Computed values

We ran PBE on Ca2AgSi in Amm2 and found that its lowest optical phonon frequency at Γ (imaginary shown as negative) is 112.6 1/cm.